Simulation summary

PET-MAD-S 1.6 (machine-learned potential) predicts that CdZnTe2 (P3m1) (+0.5% biaxial strain in the (0001) plane) has a volume of 32.0 Å³/atom. PET-OMat-S (machine-learned potential) predicts that CaZrAs2Si2 (Imm2) has a volume of 20.9 Å³/atom. PET-MAD-S 1.6 (machine-learned potential) gives SrPbTiSnO$_6$ (R3m) (+0.75% uniaxial strain along [0001]) a volume of 12.8 Å³/atom. DFT (PBEsol) predicts that ScTaInC (P$\bar{3}$m1) (P3m1 order with 0% unlike pairs) has a volume of 16.5 Å³/atom.